Computed values

compound, symmetry, system, functional, remark, result
CaSc4Zn5, P4/mmm, -, DFT-PBEsol, -, mean density of states in a window of roughly ±0.2 eV centred on EF 0.830 states/eV per atom; Voigt–Reuss–Hill shear modulus 42.87 GPa; Young's modulus E in the Hill approximation 107.1 GPa; elastic stiffness coefficient c11 103.9 GPa; elastic stiffness coefficient c12 53.42 GPa; elastic stiffness coefficient c13 54.77 GPa
TiPdZnAl, F-43m, -, r2SCAN+SOC, -, mean density of states in a window of roughly ±0.2 eV centred on EF 0.467 states/eV per atom; average Fermi velocity 4.325 10⁵ m/s
ordered TiGe0.5Si1.5(110) slab, Pmm2, 6.7 Å film, r2SCAN+D3(BJ)+SOC, -, mean density of states in a window of roughly ±0.2 eV centred on EF 0.549 states/eV per atom
MgRuCoGe(110) slab, F-43m, 18.8 Å film, optB86b-vdW, -, mean density of states in a window of roughly ±0.2 eV centred on EF 0.783 states/eV per atom
CoAuSn4, -, "(10-10)-oriented film, about 8 Å thick ({211} on the underlying cubic axes), with In for the outermost Sn", DFT-HSE06, doubtful: a label or description may not fit the structure that was computed, mean density of states in a window of roughly ±0.2 eV centred on EF 0.458 states/eV per atom
Mg4In3Ga2(001) slab, C2/m, 8.9 Å film, DFT-HSE06, doubtful, mean density of states in a window of roughly ±0.2 eV centred on EF 0.451 states/eV per atom
LiFePb2O6(001) slab, C2/c, 8.5 Å film, DFT-PBEsol, not the ground state, mean density of states in a window of roughly ±0.2 eV centred on EF 0.244 states/eV per atom; spin polarization P close to the Fermi level 22.34 %; largest atomic spin magnetic moment 2.711 Bohr magnetons
Sr2PdAg, Fm-3m, "(110) surface, 5.3 Å film", DFT-HSE06, doubtful, mean density of states in a window of roughly ±0.2 eV centred on EF 0.475 states/eV per atom
Ni8Sb(001) slab, I4/mmm, 5.4 Å film, DFT-r2SCAN, doubtful, mean density of states in a window of roughly ±0.2 eV centred on EF 1.096 states/eV per atom; spin polarization P close to the Fermi level -74.30 %
LaGaAl3, I4mm, -, DFT (LDA), -, mean density of states in a window of roughly ±0.2 eV centred on EF 0.483 states/eV per atom
PtNiO2, -, "(11-20)-oriented film, about 7 Å thick (on the ordered crystal's own axes), with Co for the outermost Ni", DFT-HSE06, -, mean density of states in a window of roughly ±0.2 eV centred on EF 0.248 states/eV per atom; spin polarization P close to the Fermi level 88.65 %; largest atomic spin magnetic moment 2.218 Bohr magnetons
BaRh2Ge2(101) slab, I4/mmm, 3.9 Å film, DFT (LDA), doubtful, mean density of states in a window of roughly ±0.2 eV centred on EF 0.624 states/eV per atom
rutile-type RuO2(100) slab, -, 4.5 Å film, DFT (LDA), -, mean density of states in a window of roughly ±0.2 eV centred on EF 0.961 states/eV per atom
TaMnRuGa, F-43m, -, r2SCAN-L, -, mean density of states in a window of roughly ±0.2 eV centred on EF 0.777 states/eV per atom; average Fermi velocity 2.022 10⁵ m/s; spin polarization P close to the Fermi level -88.91 %; largest atomic spin magnetic moment 1.039 Bohr magnetons
Ca5Zn4Ga(101) slab, P4/mmm, 10.6 Å film, r2SCAN+SOC, -, mean density of states in a window of roughly ±0.2 eV centred on EF 0.509 states/eV per atom
HfTaS2Se2, Cm, "sheet, 1 layer", optB88-vdW, -, mean density of states in a window of roughly ±0.2 eV centred on EF 0.384 states/eV per atom
Au9Sn(100) slab, C2/m, 14.0 Å film, DFT-HSE06, doubtful, mean density of states in a window of roughly ±0.2 eV centred on EF 0.225 states/eV per atom
Ti5In(010) slab, Amm2, 8.8 Å film, DFT-r2SCAN, -, mean density of states in a window of roughly ±0.2 eV centred on EF 1.315 states/eV per atom
Pt2Sn, I4/mmm, "(100) surface, 3.9 Å film", DFT-PBEsol, -, mean density of states in a window of roughly ±0.2 eV centred on EF 0.459 states/eV per atom
ZrTi2Nb6, C2/m, "(100) surface, 9.6 Å film", DFT-HSE06, -, mean density of states in a window of roughly ±0.2 eV centred on EF 0.961 states/eV per atom
AgSb2F12, P-1, "2D slab, 2 layers", rVV10, -, mean density of states in a window of roughly ±0.2 eV centred on EF 0.358 states/eV per atom
Ag3CuAl2(110) slab, P4mm, 8.6 Å film, DFT (LDA), -, mean density of states in a window of roughly ±0.2 eV centred on EF 0.310 states/eV per atom
BaPtPdIn2(100) slab, P4/nmm, 9.5 Å film, r2SCAN+SOC, "doubtful: the cells may differ in a second way, such as a distortion that only some of them made, so their differences needn't come from the stated change", mean density of states in a window of roughly ±0.2 eV centred on EF 0.492 states/eV per atom
CoO2, R-3m, -, rVV10, -, mean density of states in a window of roughly ±0.2 eV centred on EF 0.845 states/eV per atom; average Fermi velocity 1.506 10⁵ m/s; spin polarization P close to the Fermi level -63.85 %; largest atomic spin magnetic moment 0.662 Bohr magnetons
FeIr2(001) slab, C2/m, 12.1 Å film, DFT-PBEsol, not the ground state, mean density of states in a window of roughly ±0.2 eV centred on EF 1.274 states/eV per atom; spin polarization P close to the Fermi level -0.41 %; largest atomic spin magnetic moment 2.672 Bohr magnetons
LaYAgZn, P4mm, "(110) surface, 5.1 Å film", WC, -, mean density of states in a window of roughly ±0.2 eV centred on EF 1.345 states/eV per atom
Ba3Ag5(010) slab, Cmcm, 11.6 Å film, DFT-HSE06, doubtful, mean density of states in a window of roughly ±0.2 eV centred on EF 0.434 states/eV per atom
RuIr4(100) slab, I4/m, 15.1 Å film, DFT-HSE06, -, mean density of states in a window of roughly ±0.2 eV centred on EF 0.808 states/eV per atom
ordered Hf0.5Zr1.5S3(010) slab, C2/m, 21.3 Å film, DFT-PBEsol, -, mean density of states in a window of roughly ±0.2 eV centred on EF 0.349 states/eV per atom
SrAgCu, -, "(11-20)-oriented film, about 11 Å thick, with Cd for the outermost Ag", DFT-PBEsol, doubtful, mean density of states in a window of roughly ±0.2 eV centred on EF 0.488 states/eV per atom
Nb5Ir4Rh, P4/mmm, -, optB88-vdW, -, mean density of states in a window of roughly ±0.2 eV centred on EF 0.828 states/eV per atom
Nb2TiC3, C2/m, "(010) surface, 14.0 Å film", DFT-PBEsol, -, mean density of states in a window of roughly ±0.2 eV centred on EF 0.363 states/eV per atom